Simulation summary

| Crystal | Space group | System | Theory | Remark | Result |
|---|---|---|---|---|---|
| monoclinic Se6TaZr2 | No. 12 | freestanding sheet, 1-layer-thick film | HSE06+D3(BJ) | - | density of states within about 0.2 eV of the Fermi energy 0.263 states/eV per atom |
| PdAuAgIn | I-4m2 | - | r2SCAN+SOC | - | density of states within about 0.2 eV of the Fermi energy 0.361 states/eV per atom; mean magnitude of the group velocity on the Fermi surface 10.02 10⁵ m/s |
| Nb4RhTa3 | - | thin (110)-oriented layer, around 9 angstroms thick, outermost niobium swapped out for zirconium | HISS | - | density of states within about 0.2 eV of the Fermi energy 0.902 states/eV per atom |
| Cu5In | Cmmm | (100) surface, 3.8 Å film | PBEsol | doubtful | density of states within about 0.2 eV of the Fermi energy 0.300 states/eV per atom |